Calculations on ScAgSSe (Cm, No. 8) (biaxially strained by -1% in the (010) plane) with PBEsol yield an energy relative to the unstrained structure of 1.586 meV per atom and an average in-plane normal stress (+ tensile, − compressive) of -1.268 GPa.
Calculations on MgZn3Se4 (P-4m2, No. 115) with PBEsol yield a heat of formation of -0.80 eV per atom.
With HSE06, we obtain for TiRhZn (C2/c, No. 15) a B0 of 164 GPa.
With HISS, we obtain for NiAuTe (P4/nmm) (remark: without LO-TO splitting) an ω_max(Γ) of 187 cm⁻¹.
With PBEsol, we obtain for MgYGaSn (Pmmm) a lowest zone-centre optic mode frequency (negative when imaginary) of 88.84 cm⁻¹, an electron-phonon coupling constant λ of 0.434 and a mean free path of electrons at 300 K of 8.905 nm.
Calculations on Si2GeSn (P3m1, No. 156) with optB88-vdW yield an electronic density of states near the Fermi level (within about 0.2 eV) of 0.117 states/eV per atom.
With HSE06, we obtain for SiGeC2 (P-4m2) a calculated energy band gap of 2.31 eV.
Calculations on BeZn3S4 (P-43m, No. 215) (+1.6% strain applied along the [001] axis) with r2SCAN+D3(BJ) yield a static εr of 8.2.